Compound & Space group & Case & Method & Remark & ε(0) & experimental value \\
\hline
K$_2$PbCl$_4$ (potassium tetrachloroplumbate(II)) & C2/m & - & DFT-PBEsol & - & 10 & - \\
Cs3RbS2 & P-4m2 & - & DFT-PBEsol & - & 7 & - \\
KHSe & P21/m & - & DFT-PBEsol & - & 6 & - \\
MgZnO2 & R3m & - & DFT-PBEsol & - & 8 & - \\
rock-salt NaCl & - & +2.25% biaxial strain in the (110) plane & DFT (LDA) & - & 6 & unstrained NaCl (rocksalt, Fm-3m): static permittivity = 5.9 (at 1 kHz) \\
CdMgS$_6$Zn$_4$ & P3m1 & - & DFT-PBEsol & - & 9 & - \\
In$_3$LuO$_8$Sr$_2$ & R$\bar{3}$m & - & DFT-PBEsol & - & 11 & - \\
AgCuO$_3$P & Pc & - & DFT-r2SCAN & doubtful & 8 & - \\
BaBiHgRb & F$\bar{4}$3m & - & DFT-PBEsol & doubtful & 32 & - \\
Ca4BiSe2Cl & I4/mmm & - & DFT-PBEsol & doubtful & 16 & - \\
CdCsO$_6$P$_3$ & R3 & - & DFT-PBEsol & - & 8 & - \\
RaSSrTe & R3m & - & DFT-PBEsol & - & 13 & - \\
NaO$_6$Pb$_2$Sc & R3 & - & DFT-PBEsol & doubtful & 16 & - \\
beta-trisilicon tetranitride & - & -2.4% uniaxial strain along [0001] & DFT-PBEsol & - & 8 & unstrained Si3N4 (β, P63/m): static permittivity = 7.9 (ceramic, 298 K) \\
wurtzite aluminium arsenide & P6$_3$mc & -1% uniaxial strain along [0001] & DFT-PBEsol & - & 11 & unstrained AlAs (zincblende, F-43m): static permittivity = 10.1 (300 K) \\
CaBi2HfO6 & R3 & - & DFT-PBEsol & - & 36 & - \\
Lu3NbO7 & Pnma & - & DFT-r2SCAN & - & 25 & - \\
As$_3$AuO$_8$ & C2/m & - & DFT-PBEsol & doubtful & 9 & - \\
AlBe$_2$CuTe$_4$ & I$\bar{4}$2m & - & DFT-PBEsol & - & 10 & - \\
BeCu2I4 & I-42m & - & DFT-PBEsol & - & 7 & - \\
IrRbS$_2$ & P$\bar{3}$m1 & - & DFT-PBEsol & - & 11 & - \\
LiBGeS4 & I-4 & - & DFT-PBEsol & - & 8 & - \\
LaLuO$_3$ (lanthanum lutetium oxide) & P3m1 & - & DFT-PBEsol & - & 21 & LaLuO3 (perovskite, Pnma): static permittivity = 22 (single crystal) \\
BiK$_2$S$_4$Y & P2/m & - & DFT-PBEsol & - & 19 & - \\
K4Cu2PSb & Amm2 & - & DFT-PBEsol & doubtful & 12 & - \\
CFN & Pmmn & - & r2SCAN+D3(BJ) & - & 3 & - \\
SrHfO$_3$ (strontium hafnium oxide) & I4/mcm & on the lattice of SrTiO3 & DFT-PBEsol & - & 78 & unstrained SrHfO3 (Pnma): static permittivity = 28 (single crystal) \\
anti-CdCl2-type Cs2O & R-3m & - & DFT-PBEsol & - & 12 & - \\
AlGaN$_4$Sc$_2$ & I$\bar{4}$ & +3% uniaxial strain along [110], other dimensions held & DFT-r2SCAN & - & 12 & - \\
Cd$_3$Te$_4$Zn & P$\bar{4}$3m & - & DFT-PBEsol & doubtful & 12 & - \\
Ba$_2$CaSe$_3$ & P$\bar{3}$m1 & - & DFT-PBEsol & - & 13 & - \\
Rb$_2$S$_4$SrZn$_2$ & C2/m & - & DFT-PBEsol & - & 10 & - \\